transition-state theory on r2SCAN+rVV10 predicts that MoO2Cl2 adsorbed on a full inhibitor layer of acetic acid (bound by AcOH → C2H3O2* + ½ H2; 7.6 per nm²) on bare Ru(0001) slab (1.57 nm² periodic slab model) (remark: not checked against measurements; the adsorbed precursor is ionized, so this holds only at about one per cell; with estimated vibrations) has an Arrhenius activation energy for molecular desorption (400 °C) of 0.57 eV, a log10 of the frequency factor for molecular desorption in s⁻¹ at 400 °C of 16.4, a lg(k_des/s⁻¹), molecular desorption, T = 250 °C of 10.9, a lg(k_des/s⁻¹), molecular desorption, T = 400 °C of 12.2 and a lg(k_des/s⁻¹), molecular desorption, T = 550 °C of 12.9. r2SCAN+rVV10 predicts that a 5-atom Cu cluster on bare Si(100), with buckled dimers (p(2×2)) (lowest form found, unreacted with the surface) (remark: this method missed its lab check; an atom lies within the surface; rests on an intact structure that is metastable against reacting with the surface) has a ΔE for detaching one adatom to infinite separation on the surface of 0.12 eV. B2GP-PLYP-D3(BJ)//ωB97X-D3(BJ) gives gaseous TaO2(OH) (name: hydroxodioxotantalum) (remark: not checked against measurements) a vertical ionization energy of 10.61 eV, an AIE of 10.06 eV, an EA_v of 2.13 eV, an adiabatic electron affinity of 2.27 eV and an anion vertical detachment energy of 2.43 eV. PBEsol predicts that (Y, Ta) co-doped monoclinic Hf0.5Zr0.5O2 (P21/c) with 3.12% Y and 3.12% Ta on the cation sites (relaxed lattice parameters and positions (zero stress), one Hf15Zr15YTaO64 SQS, no configurational averaging) (remark: not checked against measurements) has a shortest pseudocubic lattice parameter of 5.117 angstrom, a length of the middle pseudocubic axis of 5.197 angstrom and a maximum pseudocubic lattice parameter of 5.284 angstrom. r2SCAN+rVV10 predicts that a C atom (bonded to H, 2 C and Zr; one of 5 alike) of intact adsorbed ZrCp(NMe2)3 on amorphous Si3N4 (NH2: 4.3 nm⁻², NH: 4.3 nm⁻²) (0.86 nm⁻² coverage) (remark: one small patch, and a learned potential made the glass; the surface is metastable, as it has a lower form; partly dissociated, with a bond stretched by over 18%; a bond of the surface opens) has a C-H bond distance of 1.08 angstrom, a minimum bond distance r_min(C–C) of 1.41 angstrom, a largest bonded C–C distance of 1.42 angstrom, a C-Zr bond distance of 2.53 angstrom and a vertical position with respect to the top non-H surface atom prior to adsorption of 2.5 angstrom. r2SCAN gives Re at the Mo/TaN coincidence phase boundary, (110) plane of Mo against the Ta-terminated (0001) plane of WC-type TaN (substitutional at the most loosely packed Mo site, 1.05 nm² per solute, 15:14 supercell matching, rotation 0.4°, in-plane strain in TaN of 1.4% and -0.7%) (remark: not checked against measurements; an idealized interface, with no sites tried inside the TaN) a segregation energy relative to a substitutional site in bulk Mo (negative = favorable segregation) of -0.21 eV. HSE06 on r2SCAN geometries predicts that an O atom (bonded to 2 Ga and 1 Zn at 1.86 to 2.04 Å) in amorphous InGaZnO4 (cooled at 3 K/ps) (defect-free, quenched sample 5) (remark: such values missed their lab check; a learned potential made the glass) has a ¹⁷O quadrupole coupling C_Q (eQV_zz/h) of -4.69 MHz. rev-vdW-DF2 gives HBr on N-precovered Mo(110) (8.0 N/nm²) (periodic surface cell of 1.12 square nanometres) (remark: this method missed its lab check on clean surfaces; it binds differently on the clean surface) a change in adsorption energy relative to the clean surface (positive = weaker binding) of 0.23 eV.